r2SCAN+rVV10 shifted to the HSE06 gap gives Pb$_{3}$RaSe$_{4}$ [Cmmm, #65] a long-wavelength index of refraction of 3.38, an ion-clamped dielectric constant of 11.4, an index of refraction n for 589 nm light of 4.42, a birefringence in the long-wavelength limit of 0.027, a birefringence (λ = 589 nm) of 0.081 and a photon energy at which the direct absorption coefficient reaches 1 μm⁻¹ of 1.53 eV. r2SCAN+U shifted to the HSE06 gap gives F$_{6}$MoSr [R$\bar{3}$, #148] a long-wavelength index of refraction of 1.50, an ion-clamped dielectric constant of 2.26, an index of refraction n for 589 nm light of 1.52, a birefringence in the long-wavelength limit of 0.017, a birefringence (λ = 589 nm) of 0.022 and a photon energy at which the direct absorption coefficient reaches 1 μm⁻¹ of 5.53 eV. r2SCAN shifted to the HSE06 gap gives Be$_{3}$P$_{3}$Tb [R$\bar{3}$, #148] a long-wavelength index of refraction of 3.30, an ion-clamped dielectric constant of 10.9, an index of refraction n for 589 nm light of 4.31, a birefringence in the long-wavelength limit of 0.355, a birefringence (λ = 589 nm) of 0.742 and a photon energy at which the direct absorption coefficient reaches 1 μm⁻¹ of 1.68 eV. r2SCAN+rVV10 shifted to the HSE06 gap predicts that AcInTe$_{2}$ [R$\bar{3}$m, #166] has a long-wavelength index of refraction of 2.99, an ion-clamped dielectric constant of 8.94, an index of refraction n for 589 nm light of 3.59, a birefringence in the long-wavelength limit of 0.032, a birefringence (λ = 589 nm) of 0.076 and a photon energy at which the direct absorption coefficient reaches 1 μm⁻¹ of 2.01 eV. r2SCAN+rVV10 shifted to the HSE06 gap predicts that CaAl2Cl8 [I41/acd] has a long-wavelength index of refraction of 1.63, an ion-clamped dielectric constant of 2.67, an index of refraction n for 589 nm light of 1.65, a birefringence in the long-wavelength limit of 0.005, a birefringence (λ = 589 nm) of 0.005 and an Abbe no. of 49. r2SCAN+rVV10 shifted to the HSE06 gap gives BaAgCrTe3 [P21/m] a long-wavelength index of refraction of 3.33, an ion-clamped dielectric constant of 11.1, an index of refraction n for 589 nm light of 3.35, a birefringence in the long-wavelength limit of 0.308, a birefringence (λ = 589 nm) of 0.597 and a photon energy at which the direct absorption coefficient reaches 1 μm⁻¹ of 0.95 eV. r2SCAN shifted to the HSE06 gap predicts that O$_{12}$Pa$_{3}$SbTl$_{4}$ [Im$\bar{3}$m, #229] has a long-wavelength index of refraction of 2.30, an ion-clamped dielectric constant of 5.29, an index of refraction n for 589 nm light of 2.39, an Abbe no. of 19, a photon energy at which the direct absorption coefficient reaches 1 μm⁻¹ of 3.65 eV and a calculated excess of the optical onset over the energy gap of 0.11 eV. r2SCAN+U shifted to the HSE06 gap gives F$_{6}$NaTlW [P$\bar{3}$1c, #163] a long-wavelength index of refraction of 1.58, an ion-clamped dielectric constant of 2.49, an index of refraction n for 589 nm light of 1.60, a birefringence in the long-wavelength limit of 0.005, a birefringence (λ = 589 nm) of 0.007 and a photon energy at which the direct absorption coefficient reaches 1 μm⁻¹ of 3.73 eV. r2SCAN+U shifted to the HSE06 gap gives EuO$_{3}$U [Pnma, #62] a long-wavelength index of refraction of 2.27, an ion-clamped dielectric constant of 5.14, an index of refraction n for 589 nm light of 2.73, a birefringence in the long-wavelength limit of 0.044, a birefringence (λ = 589 nm) of 0.037 and a photon energy at which the direct absorption coefficient reaches 1 μm⁻¹ of 2.12 eV. r2SCAN+rVV10 shifted to the HSE06 gap gives C$_{16}$H$_{24}$N$_{6}$O$_{10}$ [P$\bar{1}$, #2] a long-wavelength index of refraction of 1.82, an ion-clamped dielectric constant of 3.31, an index of refraction n for 589 nm light of 2.10, a birefringence in the long-wavelength limit of 0.431, a birefringence (λ = 589 nm) of 0.974 and a photon energy at which the direct absorption coefficient reaches 1 μm⁻¹ of 2.16 eV. r2SCAN shifted to the HSE06 gap predicts that LiTlPbF6 [P312] has a long-wavelength index of refraction of 1.66, an ion-clamped dielectric constant of 2.75, an index of refraction n for 589 nm light of 1.69, a birefringence in the long-wavelength limit of 0.003, a birefringence (λ = 589 nm) of 0.001 and an Abbe no. of 28. r2SCAN+U shifted to the HSE06 gap predicts that CaCrO$_{8}$P$_{2}$ [P$\bar{3}$, #147] has a long-wavelength index of refraction of 2.10, an ion-clamped dielectric constant of 4.42, an index of refraction n for 589 nm light of 2.40, a birefringence in the long-wavelength limit of 0.012, a birefringence (λ = 589 nm) of 0.224 and a photon energy at which the direct absorption coefficient reaches 1 μm⁻¹ of 1.98 eV.